Calculated properties

At the DFT (r2SCAN) level, AlPtNb₂ (P4/mmm) shows an E_f of -0.6 eV atom⁻¹.

At the DFT (r2SCAN) level, HoPdTl (P-62m) shows a bare plasma frequency ω_pl of 3.60 eV, a root-mean-square Fermi velocity of 3.71 ×10⁵ m/s, a product of resistivity and mean free path of 17.9 ×10⁻¹⁶ Ω m², an ω_p,min of 2.77 eV, a max. plasma freq. of 4.86 eV and a ρλ along the most favorable axis of 9.72 ×10⁻¹⁶ Ω m².

According to r2SCAN+rVV10, AuNpO₈Te₂ (C2/m) has an E_f of -1.5 eV atom⁻¹.

At the DFT (r2SCAN) level, In₅Ag₅Mg₂ (Pmmm) shows a real permittivity ε′ at 633 nm of -20 and a dielectric loss factor ε″ at 633 nm wavelength of 19.

At the DFT (r2SCAN) level, SrCu3Ti4O12 (Im-3) shows a Cu–O nearest-neighbor distance of 1.97 Å, a Ti–O nearest-neighbor distance of 1.97 Å and a Sr–O nearest-neighbor distance of 2.63 Å.

According to r2SCAN+rVV10, TbSb₂ (Cmce) (remark: 4f levels left out) has a calculated band gap of 0.0 eV.

At the DFT (r2SCAN) level, Al₆YLa₅ (Immm) shows a bare plasma frequency ω_pl of 2.79 eV, a root-mean-square Fermi velocity of 5.13 ×10⁵ m/s, a product of resistivity and mean free path of 35.9 ×10⁻¹⁶ Ω m², an ω_p,min of 2.61 eV, a max. plasma freq. of 3.04 eV and a ρλ along the most favorable axis of 30.7 ×10⁻¹⁶ Ω m².

According to DFT (r2SCAN), NiCu₂Si (I4̄m2) has a volume of 11 Å³ per atom.

At the DFT (r2SCAN) level, Rh₃Y₂La₂ (I2₁3) shows a volume of 24 Å³ per atom.

At the r2SCAN+rVV10 level, C₁₃H₂₁NO₂ (P1̄) shows a H–N nearest-neighbor distance of 1.04 Å, a C–H nearest-neighbor distance of 1.08 Å, a C–O nearest-neighbor distance of 1.26 Å and a distance between nearest carbon atoms of 1.39 Å.

At the DFT (r2SCAN) level, Zn₅Cu₄Fe (P4/mmm) shows a saturation magnetization of 0.23 T and a spin polarization ratio at the Fermi level of -14 %.

At the DFT (r2SCAN) level, HoB₂C₂ (P4/mbm) shows a CIE 1976 lightness of 60, a CIELAB a* of 18, a CIELAB b* of 12 and a C*_ab of 22.

At the DFT (r2SCAN) level, Ni₄TiZr₂As₄ (Pm) shows a mean net atomic charge of Zr from Bader analysis of 1.60 e, a mean net atomic charge of Ti from Bader analysis of 1.42 e, a mean net atomic charge of Ni from Bader analysis of -0.20 e and a mean net atomic charge of As from Bader analysis of -0.95 e.

According to DFT (r2SCAN), Rh₂CoScC (P4/mmm) has a Co–C nearest-neighbor distance of 1.89 Å, a Rh–C nearest-neighbor distance of 2.04 Å and a Sc–Rh nearest-neighbor distance of 2.79 Å.

At the DFT (r2SCAN) level, In₅La₄ (P6₃/mcm) shows a hyperbolic window width of 0.00 eV and an avg. Im ε_inter for λ from 800 to 2500 nm of 50.

According to r2SCAN+U, Na₂VO₈P₂ (P2₁/c) has a total magnetic moment per atom of 0.0 μB per atom.